As6BaPd4 in C2/c, no. 15 by r²SCAN => average QTAIM charge of Ba 1.37 e, average QTAIM charge of Pd -0.24 e, average QTAIM charge of As -0.07 e
K4TlCe3Se8 in R-3m by r2SCAN+rVV10 => average QTAIM charge of K 0.80 e, average QTAIM charge of Tl 0.70 e, average QTAIM charge of Ce 1.85 e, average QTAIM charge of Se -1.18 e
C3H3O2N4I in P-1 by r2SCAN+rVV10 => average QTAIM charge of C 0.49 e, average QTAIM charge of H 0.10 e, average QTAIM charge of O -0.49 e, average QTAIM charge of N -0.30 e, average QTAIM charge of I 0.40 e
CaMnAmTiO6 in Pc by r2SCAN+U => average QTAIM charge of Ca 1.60 e, average QTAIM charge of Mn 1.84 e, average QTAIM charge of Am 2.10 e, average QTAIM charge of Ti 2.35 e, average QTAIM charge of O -1.31 e
Na3PaSe6Y2 in C2/m, no. 12 by r2SCAN+rVV10 => average QTAIM charge of Na 0.86 e, average QTAIM charge of Y 1.90 e, average QTAIM charge of Pa 1.99 e, average QTAIM charge of Se -1.39 e
Heusler MnRu2Si by r²SCAN => average QTAIM charge of Ru -0.65 e, average QTAIM charge of Mn 0.82 e, average QTAIM charge of Si 0.48 e
As2LaPd2Y in P-3m1, no. 164 by r²SCAN => average QTAIM charge of La 1.64 e, average QTAIM charge of Y 1.83 e, average QTAIM charge of Pd -0.73 e, average QTAIM charge of As -1.00 e
trilithium nitride in P6/mmm, no. 191 by r²SCAN => average QTAIM charge of Li 0.84 e, average QTAIM charge of N -2.53 e
O25Ta4Y10 in Pm, no. 6 by r²SCAN => average QTAIM charge of Y 2.26 e, average QTAIM charge of Ta 3.02 e, average QTAIM charge of O -1.39 e
SrAu11Ga in C2/m by r²SCAN => average QTAIM charge of Sr 1.52 e, average QTAIM charge of Au -0.21 e, average QTAIM charge of Ga 0.77 e
PdPtSnSr in R3m, no. 160 by r²SCAN => average QTAIM charge of Sr 1.44 e, average QTAIM charge of Pd -0.67 e, average QTAIM charge of Pt -1.17 e, average QTAIM charge of Sn 0.39 e
BaSrAgGe3 in Fmmm by r²SCAN => average QTAIM charge of Ba 1.27 e, average QTAIM charge of Sr 1.40 e, average QTAIM charge of Ag -0.47 e, average QTAIM charge of Ge -0.73 e